Computed values

| crystal | symmetry | theory | real dielectric function ε1(633 nm) | imaginary part of the dielectric function at 633 nm |
|---|---|---|---|---|
| Heusler ScAg₂In | - | r2SCAN | -2.9 | 16 |
| ScCoB | Pnma | r2SCAN | 0.43 | 23 |